First-principles data

Ta5Co (P2/m) by HSE -> net magnetic moment μ 0.13 μB/atom
Ni3CoScMg (R3m) by r²SCAN -> net magnetic moment μ 0.38 μB/atom
FeF4 (Cmmm), +0.75% uniaxial strain along [100] by DFT-LDA (remark: not the ground state) -> net magnetic moment μ 0.00 μB/atom
PdFe2Nb3 (P4/mmm) by HSEsol -> net magnetic moment μ 0.69 μB/atom
FeCN2 (P-6m2) by GGA-PBEsol -> net magnetic moment μ 0.00 μB/atom
Li2MoBr6 (R-3) by DFT-LDA -> net magnetic moment μ 0.22 μB/atom
layered CrLiO2 (R-3m) by LAK -> net magnetic moment μ 0.75 μB/atom
FeB (Cmcm), +4.5% shear strain between [100] and [001] by r²SCAN -> net magnetic moment μ 0.96 μB/atom [measured: unstrained FeB (Pnma): saturation moment per atom 0.56 μB (extrapolated to 0 K)]
Co2MnLu2 (Immm) by PBEsol+SOC -> net magnetic moment μ 0.52 μB/atom
Ga2Co3Ge (Cmmm) by DFT-LDA -> net magnetic moment μ 0.19 μB/atom
AlTiO3 (R-3), +1% biaxial strain in the (0001) plane by HSE -> net magnetic moment μ 0.20 μB/atom
TiWNbO9 (P3m1) by HSE -> net magnetic moment μ 0.25 μB/atom